DFT results

Calculations on the (110) face of Ba3ZnN2O in No. 123 (thickness t = 14.4 Å) with PBEsol yield a surface energy of 0.4 J/m².
With PBEsol, we obtain for the (100) face of YCoSn in No. 62 (thickness t = 3.6 Å) a surface energy of 1.3 J/m².
With PET-OMat-S (machine-learned potential), we obtain for the (100) face of CaRhCoP2 in No. 119 (thickness t = 3.9 Å) a surface energy of 1.1 J/m².
With HSE06, we obtain for the (100) surface of GaAl2As3 in Cmc21 (12.0 Å film) a surface energy of 0.7 J/m².